- ZrTi2N3 [C2/m], (1 0 0) surface plane, thickness t = 13.0 Å: DFT-LDA (remark: doubtful: it includes the strain energy of another functional's geometry) surface energy σ 1.54 J m-2
- indium sesquioxide (In2O3) [C2/m], (1 0 0) surface plane, thickness t = 5.8 Å: CHGNet 0.3.0 (machine-learned potential) surface energy σ 0.55 J m-2
- hafnon (hafnium orthosilicate), (1 1 0) surface plane, thickness t = 9.4 Å: AM05 (remark: doubtful: it includes the strain energy of another functional's geometry) surface energy σ 1.23 J m-2
- RhPt [R-3m], (11-20) surface plane, thickness t = 8.2 Å: PET-MAD-S 1.6 (machine-learned potential) surface energy σ 2.36 J m-2
- magnesium phosphide (Mg3P2) [Pn-3m], (1 1 1) surface plane, thickness t = 10.4 Å: PET-MAD-S 1.6 (machine-learned potential) surface energy σ 0.51 J m-2
- tin(II) fluoride (SnF2) [P4_12_12], (0 0 1) surface plane, thickness t = 6.3 Å: GGA-PBEsol (remark: doubtful: it includes the strain energy of another functional's geometry) surface energy σ 0.34 J m-2
- SrZn2Sb2 [P-3m1], (11-20) surface, 6.7 Å film: r2SCAN meta-GGA (remark: doubtful: it includes the strain energy of another functional's geometry) surface energy σ 0.51 J m-2
- copper(II) oxide (CuO) [P4_2/mmc], (1 0 1) surface plane, thickness t = 7.7 Å: GGA-PBE surface energy σ 0.61 J m-2
- TiO2-II [Pbcn], (001) surface, 4.9 Å film: LDA+U (remark: doubtful: it includes the strain energy of another functional's geometry) surface energy σ 1.60 J m-2 [observed: TiO2 (rutile, P42/mnm): mean surface energy 2.2 J/m² (surface enthalpy)]
- γ-triphosphorus pentanitride, (1 0 0) surface plane, thickness t = 6.5 Å: PBE+D4 surface energy σ 3.82 J m-2
- β-tin, (1 0 0) surface plane, thickness t = 11.7 Å: GGA-PBEsol surface energy σ 0.52 J m-2 [observed: Sn (I41/amd): mean surface energy 0.685 J/m² (at the melting point)]
- TaInSe2 [P-6m2], (11-20) surface, 5.1 Å film: PET-OMAD-S (machine-learned potential) surface energy σ 0.96 J m-2
- B1 gallium(III) nitride, (0 0 1) surface plane, thickness t = 10.7 Å: r2SCAN+D3(BJ) (remark: doubtful: it includes the strain energy of another functional's geometry) surface energy σ 1.55 J m-2
- Cu2NCl [C2], (100) surface, 4.7 Å film: GGA-PBEsol surface energy σ 0.36 J m-2
- iridium dioxide (IrO2) [P4_2/mnm], (1 0 0) surface plane, thickness t = 6.8 Å: GGA-PBE surface energy σ 1.93 J m-2
- cuprite (dicopper oxide), (1 1 1) surface plane, thickness t = 7.5 Å: PET-OMAD-S (machine-learned potential) surface energy σ 0.87 J m-2
- Ga5P2As3 [Imm2], (100) surface, 7.9 Å film: PET-OMAD-S+D3(BJ) (machine-learned potential) surface energy σ 1.02 J m-2
- HfZrTiN3 [Imm2], (0 1 0) surface plane, thickness t = 4.4 Å: PET-MAD-S 1.6 (machine-learned potential) surface energy σ 1.50 J m-2
- TiIrSi2 [P2_1/m], (0 1 0) surface plane, thickness t = 4.0 Å: GGA-PBE (remark: doubtful: it includes the strain energy of another functional's geometry) surface energy σ 1.40 J m-2
- L21 Co2NiGe, (1 1 0) surface plane, thickness t = 5.9 Å: PET-OMat-S (machine-learned potential) surface energy σ 1.69 J m-2
- gamma-CuTi-type TiAg, (1 0 0) surface plane, thickness t = 5.8 Å: EAM (force field) surface energy σ 1.30 J m-2
- rock salt zirconium mononitride, (1 1 0) surface plane, thickness t = 6.5 Å: GGA-PBE surface energy σ 2.62 J m-2
- BiSb3S2Te4 [Cm], (0 1 0) surface plane, thickness t = 8.3 Å: GGA-PBE surface energy σ 0.18 J m-2
- Cd2ZnTe3 [Imm2], (0 1 0) surface plane, thickness t = 20.2 Å: optB88-vdW (remark: doubtful: it includes the strain energy of another functional's geometry) surface energy σ 0.34 J m-2